Computed values

## Ruddlesden-Popper-type Sr<sub>4</sub>Ti<sub>3</sub>O<sub>10</sub> with 1 La and 1 Al substituting for Sr and Ti, respectively, per 2 formula units, lowest arrangement found, stress-free, space group C2, the ideal Ruddlesden-Popper cell's axes a ≤ b
LDA results
remark: not checked against measurements
a: 3.820 Å
lattice parameter b: 3.821 Å
unit cell parameter c: 27.802 Å
cell volume per formula unit: 202.89 Å3
mean interoctahedral B–X–B bond angle: 172.1 °

## Cl on Te's site in free-standing monolayer 2H-WTe2
dielectric-dependent range-separated hybrid r²SCAN results
remark: depends on the cell's size; such values missed their lab check
(+1/0) thermodynamic transition level above the valence band edge: 1.22 eV
(+1/0) thermodynamic transition level below the conduction band edge: 0.69 eV
ε(+1/0) − E<sub>vac</sub>: -3.99 eV
(0/-1) thermodynamic transition level above the valence band edge: 1.45 eV
(0/-1) thermodynamic transition level below the conduction band edge: 0.45 eV
ε(0/-1) − E<sub>vac</sub>: -3.75 eV

## ruthenium (P6<sub>3</sub>/mmc), triangular Ru_10 island on the (0001) face, non-reconstructed, single atomic layer continuing the substrate stacking, 6×6 surface unit cell, A-step terminated (square microfacets)
PBEsol results
WF: 4.7 eV

## niobium nitride (Nb<sub>4</sub>N<sub>3</sub>) (I4/mmm), vacancy-mediated Al diffusion, on the Nb sublattice, in a pair with one Nb vacancy
PBEsol on r²SCAN geometries results
remark: not checked against measurements; activation energies built on it missed their lab check
barrier to migration parallel to the (001) plane: 3.40 eV
upper-bound activation energy for migration in three dimensions: 4.27 eV
highest saddle-point energy for solute jumps, relative to the most stable solute–vacancy pair: 1.84 eV

## amorphous InGaO_x (In/Ga = 3/1), In atom (bonded to 5 O at 2.08 to 2.24 Å), sample 1, generated by quenching, no defect introduced
r²SCAN with semicore states results
remark: such values missed their lab check, which had only other elements; a learned potential made the glass
C_Q (e²qQ/h) of ¹¹⁵In: -256 MHz

## gallium nitride, Mg–vacancy complex (MgGa–VN), charge +1, spin 1/2, about Cs symmetry, nucleus: Ga with 4 N at 1.93 to 2.00 Å, 6.25 Å from the atom with the most spin
HSE06 results
remark: this charge is never the stable one
C<sub>Q</sub>(⁶⁹Ga): 14.9 MHz
quadrupole asymmetry parameter: 0.45
spin density integrated over the atom's Voronoi cell: 0.004 electrons
spin-up minus spin-down s occupation in the atom's PAW sphere: 0.001 electrons
PAW-sphere p spin population of the atom: 0.002 electrons
N<sub>d</sub>↑ − N<sub>d</sub>↓ in the atom's PAW sphere: 0.001 electrons

## amorphous In-Ga-Zn-O (In:Ga:Zn = 4:1:1), O atom (bonded to 3 In and 1 Zn; 2.54 Å from the defect) at an O vacancy (charge 0; the missing O was bonded to 4 In; nearest metals In at 1.6 Å, In at 2.0 Å, In at 2.2 Å, In at 2.6 Å and Ga at 3.7 Å)
LAK on r²SCAN geometries results
remark: such values missed their lab check; a learned potential made the glass; it may ionize in a larger cell
¹⁷O quadrupolar coupling constant C_Q: -1.88 MHz

## cobalt disilicide (Fm-3m), vacancy-mediated Ag diffusion, on the Si sublattice, in a pair with one Si vacancy
r²SCAN results
remark: not checked against measurements; a structure wasn't relaxed in its final electronic state; an upper bound; activation energies built on it missed their lab check
activation energy for migration in three dimensions: 1.77 eV
highest saddle-point energy for solute jumps, relative to the most stable solute–vacancy pair: 1.27 eV